Simulation summary

| Formula | System | Functional | Remark | Thermochemical threshold energy at 0 K [eV] |
|---|---|---|---|---|
| the gas-phase dissociative electron attachment e⁻ + BH2(SiH3) → BH2⁻ + SiH3 | - | CCSD(T)//ωB97X-D3(BJ) | not checked against measurements; a ground state's spin is unsure | 3.39 |
| gas-phase dissociative attachment (e + TaF₅(AsH₃) → AsH₃ + TaF₅⁻) | - | B2GP-PLYP-D3(BJ)//ωB97X-D3(BJ) | not checked against measurements | -0.52 |
| CO⁺ formation from gas-phase HCO (e⁻ + HCO → CO⁺ + H + 2e⁻) | - | ωB97M-V//ωB97X-D3(BJ) | not checked against measurements | 14.83 |
| dissociative electron attachment to gas-phase Ni(CO)₂(THF) yielding Ni(CO)₂⁻ and tetrahydrofuran | thf: tetrahydrofuran | B2GP-PLYP-D3(BJ)//ωB97X-D3(BJ) | not checked against measurements; the double hybrid and the other functionals disagree; spin-contaminated | 2.42 |
| gas-phase ion-pair formation e⁻ + CF3C≡CH → CF3⁺ + C2H⁻ + e⁻ | parent molecule: 3,3,3-trifluoropropyne | ωB97M-V//ωB97X-D3(BJ) | not checked against measurements | 11.28 |
| dissociative electron ionisation of isolated SeCl(NCO) (products: SeCl, NCO⁺, 2 e⁻) | - | B2GP-PLYP-D3(BJ)//ωB97X-D3(BJ) | not checked against measurements | 14.26 |
| the gas-phase dissociative electron attachment e⁻ + WCl5(NHMe2) → WCl4(NHMe2) + Cl⁻ | - | r2SCAN-D4//ωB97X-D3(BJ) | not checked against measurements | -0.64 |
| gas-phase dissociative ionization e⁻ + AlH2Ph → AlHPh + H⁺ + 2 e⁻ | - | B2GP-PLYP-D3(BJ)//ωB97X-D3(BJ) | not checked against measurements | 17.13 |